amorphous indium gallium zinc oxide with an atomic ratio of In:Ga:Zn = 4:1:1, O atom (bonded to 3 In and 1 Zn; 3.67 Å from the defect) at interstitial H (charge +1; as a hydroxyl; nearest metals In at 2.7 Å, In at 2.8 Å, In at 2.9 Å, In at 3.0 Å and In at 3.1 Å)
functional: r2SCAN meta-GGA
remark: such values missed their lab check; a learned potential made the glass; includes a lasting rearrangement of the glass
¹⁷O quadrupolar coupling constant C_Q: -1.88 MHz
asymmetry parameter of the nuclear quadrupole interaction: 0.20

HfCl₄ on β-Si₃N₄(101̄0) with surface coverages of 4.5 NH₂/nm² and 4.5 NH/nm², associative (non-dissociative) adsorption at 0.76 nm⁻²
functional: ωB97M-V//r2SCAN+rVV10
remark: not checked against measurements
energy of adsorption, negative when adsorption is favorable: -2.27 eV

nitrogen substituting for oxygen in amorphous indium gallium zinc oxide (In:Ga:Zn = 1:3:2), O site, original bond lengths 1.89 Å (Ga) and 1.99, 1.99, 2.00 Å (Zn)
functional: HSE06 (relaxed in HSE06)
remark: a learned potential made the glass; not checked against measurements, and a related check on crystals missed; the RPA puts such levels lower in energy; one site in one model
(1−/1+) CTL below the CBM: 0.96 eV

unmodified molybdenum (110), ordered monolayer of the carboxylic acid C13H26O2 (R-COOH → RCOO* + ½ H2, R = dodecyl), 1-molecule cell, 4.77 molecules/nm²
functional: rev-vdW-DF2
remark: this kind of calculation missed its lab check; such tilts were far too large; a carboxylate has bent over, and binds through its carbon too
chain tilt angle from the surface normal: 35 degrees

zinc monoxide, F_O-Cu_Zn associate, charge +1, Cs symmetry, local vibrational mode: the 2nd highest of 2, in a phonon gap
functional: r2SCAN meta-GGA
fraction of the mode's kinetic energy localized on the defect's F atom: 0.80
mode KE fraction on one Zn (2.10 Å from defect F): 0.06
fraction of the mode's kinetic energy on a Zn atom 2.09 Å from the defect's F atom (larger fraction of 2 such atoms): 0.02
lower of the kinetic energy distribution (KED) fractions for the 2 zinc atoms 2.09 Å from the defect's fluorine: 0.02
polar angle θ of the displacement relative to c (defect F): 19 degrees

layered hexagonal phase of GaN with a scandium cation fraction of 41.7%, constrained to stay flat, +3% biaxial strain relative to the wurtzite phase's (0001) plane, one Ga₂₈Sc₂₀N₄₈ SQS cell
functional: DFT (PBEsol)
remark: not checked against measurements
ΔE vs. wurtzite film: 103.3 meV per formula unit

dried amorphous SiO2, with strained, exposed Si and 1.4 free OH per nm², reaction GeH4 → GeH3* + H* (with the H going to the surface's O, opening one of the surface's Si-O bonds), 1.45 nm² cell, gas at 10 Pa
functional: transition-state theory on HSE06-D3(BJ)//r2SCAN+rVV10
remark: r2SCAN+rVV10 missed its lab check on sticking probabilities; one patch of a glass that a learned potential made; the slab has a lower form
Arrhenius activation energy at 250 °C, relative to the adsorbed state: 1.27 eV
log10 of the surface reaction rate constant relative to the adsorbed state, k in s⁻¹, T = 250 °C: -0.2
log10(k_−1/s⁻¹) for the reverse step at 250 °C: -6.7
log10 of the reaction probability at 250 °C: -11.4

a-HfO₂ (initially 6.7 OH/nm²) with 5.0 OH/nm² replaced by F, lateral cell area of 1.20 nm²
functional: RPBE//r2SCAN+rVV10
remark: a rebuilt layer, which a real surface needn't reach; one patch of a glass that a learned potential made
shift of the vacuum level from the unmodified surface, relative to the potential deep in the slab: 1.34 eV

the reaction WOCl2* → WCl2* + O* on W(110)
functional: harmonic transition-state theory on r2SCAN+rVV10//rev-vdW-DF2
remark: the same calculation in rev-vdW-DF2 missed its lab check on barriers; no saddle, as the path falls straight to the products
200 °C forward rate constant, log10(k/s⁻¹): 9.2
300 °C forward rate constant, log10(k/s⁻¹): 9.7
400 °C forward rate constant, log10(k/s⁻¹): 10.1
lg(k_rev/s⁻¹) at 300 °C, site-normalised, unit coverages: 1.8

bare Ru(0001), reaction Ru(PhEt)(Et-chd) → Ru(PhEt)* + Et-chd* (Ru(PhEt)(Et-chd) = (1-ethyl-1,4-cyclohexadiene)(ethylbenzene)ruthenium) at a full inhibitor layer of (dimethylamino)trimethylsilane (bound by SiMe3(NMe2) → SiC5H14N* + ½ H2; 1.9 per nm²), 1.57 nm² cell
functional: rev-vdW-DF2//r2SCAN+rVV10
remark: not checked against measurements; a spectator ligand has slipped on or left its metal; the inhibitors move aside, over an unknown barrier
energy of the adsorbed products relative to the separated reactants: -0.33 eV

CH₂CH₂OH* → CHCH₂OH* + H* on Co(0001)
functional: rev-vdW-DF2
remark: not checked against measurements
ΔE_r (each adsorbed species calculated separately): -0.20 eV

polar Pca2₁ orthorhombic ZrO₂, (101) layer biaxially strained by +3%
functional: DFT-LDA
remark: not checked against measurements
a-axis lattice parameter: 5.227 Å
b-axis length: 5.167 Å
cell parameter c: 5.044 Å

moly disilicide in No. 139, Auᵢ diffusion
functional: RPBE on r2SCAN geometries
remark: not checked against measurements; may not be converged with the cell's size
formation energy of the highest transition state for Au migration, referenced to bulk Au: 6.97 eV

fluorine substituting for oxygen in amorphous indium zinc oxide with In:Zn = 5:1, in place of an O atom that had three In nearest neighbors at 2.04, 2.11 and 2.15 Å
functional: HISS
remark: a learned potential made the glass; not checked against measurements; one site in one model; includes a lasting rearrangement of the glass
(1−/1+) CTL below the CBM: -1.47 eV

aqueous C3H5NO2S²⁻, singlet; ligand, in any protonation state: L-cysteinate
functional: ωB97M-V/SMD//B3LYP-D4 with no outer waters
energy of the highest occupied molecular orbital: -6.963 eV
lowest unoccupied MO energy (orbital may be spatially diffuse): 1.142 eV
Gibbs energy of solvation in a continuum solvent: -797.3 kJ mol⁻¹
electric dipole moment μ (centre-of-mass origin): 2.19 D

bare C54-phase TiSi₂(001), reaction HfCp2Me2 → C12H15Hf* + H* (by C-H scission; HfCp2Me2 = bis(cyclopentadienyl)dimethylhafnium), lateral cell area: 1.57 nm²
functional: RPBE//r2SCAN+rVV10
remark: r2SCAN+rVV10 missed its lab check on barriers; a lower, reacted state exists; the slab has a lower form
activation energy from the adsorbed state: 1.36 eV

alpha-aluminum(III) oxide, Ruᵢ diffusion, path: the lowest for long-range travel within one plane, charge +1
functional: HSE06 hybrid DFT
remark: a rival form or path lies close; the supercell may bias an open shell's anisotropy; not checked against measurements
lowest principal component of the activation elastic dipole tensor, transition state minus the orientation average of the ground state (positive if the crystal expands): -2.1 eV
intermediate principal value of the saddle-point elastic dipole tensor relative to the orientation-averaged ground state (positive = expansive): 6.0 eV
highest principal value of the activation elastic dipole tensor (saddle point minus orientation-averaged ground state, positive for expansion): 15.0 eV

a-InGaZnO₄ at a low density of 5.24 g/cm³, Zn atom (neighbours O at 1.89, 1.93, 2.16 and 2.24 Å; nearest metal Ga at 2.70 Å; 2.95 Å from the defect) at an O vacancy (charge +2; the missing O was bonded to 1 In, 1 Ga and 1 Zn; nearest metals In at 2.5 Å, Zn at 2.7 Å, Ga at 2.8 Å, Zn at 3.0 Å and In at 3.1 Å)
functional: r2SCAN ΔSCF
remark: not checked against measurements; a learned potential made the glass; without the cell's charged background, about 0.2 eV higher per unit of positive charge
Zn 2p core-level shift (CLS) from the mean Zn binding energy in the pristine film: 1.08 eV

Si(100)-(2×1), with one H on each dimer atom, etch step (*O)(*Si)(*SiH)SiH + HCl(g) → (*O)(*Si)SiHCl + *SiH2 (HCl breaking the Si-Si dimer bond; O inserted in one of its back bonds), 1.18 nm² cell
functional: transition-state theory on HSE06-D3(BJ)//r2SCAN+rVV10
remark: r2SCAN+rVV10 missed its lab check on barriers
log10 of the rate per empty site in s⁻¹ for gas-phase reactant at 1 Torr crossing the barrier at 25 °C: -18.6
log10 of the rate per empty site in s⁻¹ for gas-phase reactant at 1 Torr crossing the barrier at 250 °C: -9.2
log10 of the rate per empty site in s⁻¹ for gas-phase reactant at 1 Torr crossing the barrier at 600 °C: -4.1
log10 of the first-order rate constant in s⁻¹ for reaction of the adsorbed reactant at 25 °C: -14.2
log10 of the first-order rate constant in s⁻¹ for reaction of the adsorbed reactant at 250 °C: -2.7
log10 of the first-order rate constant in s⁻¹ for reaction of the adsorbed reactant at 600 °C: 3.4

nickel in No. 225, adsorbed atomic O on the (111) surface, O at the A-type step, bound to 2 step-edge and 2 step-foot Ni atoms, unreconstructed vicinal (557) surface, terrace width 12.0 Å, one O per 7.3 Å of step length
functional: DFT (PBEsol)
Δz above the unrelaxed step-edge atoms: -0.32 Å
lateral offset from the unrelaxed step edge toward the lower terrace: 1.29 Å
minimum O-Ni distance: 1.87 Å

CoSi2 in Fm-3m, free-standing 1.23 nm thick (111) film, 12 atomic layers, both faces Si-terminated and cut 0.77 Å above the next Co layer, with 8.2 F atoms/nm² adsorbed in an ordered layer on the top face
functional: r2SCAN meta-GGA
remark: this method missed its lab check on elements' work functions
electron work function W, mean of the top and bottom sides: 6.04 eV

amorphous In-Ga-Zn oxide (In:Ga:Zn = 1:1:2), O atom (bonded to 1 In and 2 Zn; 3.21 Å from the defect) at an O vacancy holding one H (charge +1; as H on metal; the missing O was bonded to 1 In, 1 Ga and 2 Zn; nearest metals Zn at 2.0 Å, Zn at 2.0 Å, In at 2.2 Å, Ga at 2.5 Å and Zn at 3.4 Å)
functional: r2SCAN meta-GGA
remark: not checked against measurements; a learned potential made the glass; without the cell's charged background, about 0.2 eV higher per unit of positive charge; with the core hole its sign may differ
initial-state ΔBE(O 1s) vs. the O mean in the defect-free film: -0.67 eV
initial-state oxygen 1s core-electron binding energy minus that of the same atom without the defect: 0.09 eV

(3 NH₂ + 1 NH₃) per 4 top Al atoms on AlN(0001), MoO2Cl2 adsorbed, lateral cell area: 1.00 nm²
functional: rev-vdW-DF2//r2SCAN+rVV10
remark: not checked against measurements; includes a surface proton's move; the polar slab has an unscreened field
E_ads of the molecule (negative = bound): -0.64 eV

surface reaction Ti(HI)NI₃_ads → TiNI₃_ads + HI_ads at the N/Ti-terminated (100) surface of TiN
functional: rev-vdW-DF2
remark: this method puts whole depositions too far uphill
ΔE_r (each adsorbed species calculated separately): -0.12 eV

nickel disilicide in No. 225, Hᵢ
functional: DFT (PBEsol)
remark: not checked against measurements; the real crystal may never be dilute in its defects
defect formation energy relative to the lowest-energy H site at the Ni-rich limit where a native defect becomes spontaneous: 0.47 eV
defect formation energy relative to the lowest-energy H site at the Si-rich limit where a native defect becomes spontaneous: 0.46 eV
E_f − E_f,min for H sites at mid-range chemical potentials: 0.12 eV

gaseous CHF2Cl⁻, doublet, in loosely held pieces, anion of: chlorodifluoromethane
functional: ωB97X-D3(BJ)
unpaired spin population on each fluorine from Hirshfeld analysis: 0.11
Hirshfeld spin population ρ_spin(Cl): 0.01

*H₂O → *OH + *H on the Al/Co-terminated CoAl(110) facet
functional: harmonic transition-state theory on RPBE//rev-vdW-DF2
200 °C forward rate constant, log10(k/s⁻¹): 7.7
300 °C forward rate constant, log10(k/s⁻¹): 8.5
400 °C forward rate constant, log10(k/s⁻¹): 9.0
lg(k_rev/s⁻¹) at 300 °C, site-normalised, unit coverages: 1.9
log10 of the reaction probability per incident gas molecule at 300 °C: -5.9

a-In-Zn-O (In:Zn = 2:1) containing an H_i defect, independent structural model 8 with 168 atoms
functional: HISS + transition-state theory with r2SCAN prefactors
remark: a learned potential made the glass; the activation energy is too high, to judge by measurements; the highest saddle's energy is only estimated; corrected for the glass's own relaxation
log10 of the defect diffusivity in cm²/s, charge +1, 100 °C: -19.3
log10 of the defect diffusivity in cm²/s, charge +1, 200 °C: -15.3
log10 of the defect diffusivity in cm²/s, charge +1, 300 °C: -12.7
log10 of the defect diffusivity in cm²/s, charge +1, 400 °C: -10.9

SiH3(NMe2) adsorbed on bare bixbyite Y2O3(111), associative (non-dissociative) adsorption at 0.52 nm⁻²
functional: rev-vdW-DF2//r2SCAN+rVV10
remark: not checked against measurements
energy of adsorption, negative when adsorption is favorable: -1.46 eV

aqueous Si–Si hydrolysis of the silicon model cluster Si(SiH₃)(OH)F–SiH₃, associative pathway in pure water, 3 extra explicit H2O
functional: ωB97M-V/SMD//B3LYP-D4
remark: this method missed its lab check
Δ‡G at 25 °C (greatest increase from the reactants or any preceding local minimum): 80.4 kJ mol⁻¹
log10 k (Eyring, per bond, k in s⁻¹, 25 °C, pure water): -1.3

isolated Mo⁰–Mo⁰ atom pair, lowest state found, referenced to the free atoms
functional: scalar-relativistic Hartree-Fock
remark: not checked against measurements
interaction potential at an internuclear distance of 0.7 Å: 868.3 eV
interaction potential at an internuclear distance of 0.8 Å: 522.6 eV
interaction potential at an internuclear distance of 0.9 Å: 309.9 eV
interaction potential at an internuclear distance of 1 Å: 184.1 eV
interaction potential at an internuclear distance of 1.1 Å: 110.6 eV
interaction potential at an internuclear distance of 1.2 Å: 66.92 eV

the gas-phase dissociative electron attachment e⁻ + GaH2(NiPr2) → GaH2 + NiPr2⁻
functional: B2GP-PLYP-D3(BJ)//ωB97X-D3(BJ)
remark: not checked against measurements
0 K thermochemical threshold energy: 2.75 eV